Simulation summary

rhombohedral MgTiO3(01-12) on tetragonal CuBSe2(101), fit 2 by r2SCAN+rVV10 -> work of separation 0.801 J/m², shortest distance across 1.38 Å, interface dipole -1.23 eV
Cmcm Pd3Te2(010) on P213 RuSi(110) by r2SCAN+rVV10 (remark: this method failed a lab check: work of separation) -> work of separation 2.46 J/m²
half-Heusler YPtSb(110) on cubic ZnSe(110) by r2SCAN+rVV10 -> work of separation 0.876 J/m², shortest distance across 2.43 Å, interface dipole -0.843 eV
Fm-3m ThO2(111) on Fm-3m BaSe(100) by r2SCAN+rVV10 -> work of separation 0.482 J/m², shortest distance across 2.73 Å, interface dipole 0.160 eV